DFT results

With r²SCAN, we obtain for Ga on Al's site near the interface of amorphous Al2O3 on amorphous InGa3Zn2O8 (0.8 Å into the amorphous Al2O3 from interface 1, at a site bonded to 6 O) (remark: one site in one model; shallow levels aren't counted) a stable charge state q for any E_F in the a-InGa3Zn2O8 gap of 0.00 e.